Calculated properties

| Formula | Space group | Method | Theoretical max. energy gap near E_F [eV] | Theoretical gap between the highest occupied and lowest unoccupied levels [eV] |
|---|---|---|---|---|
| tantalum vanadium oxide (TaVO5) | No. 62 | TPSS | 2.230 | 2.230 |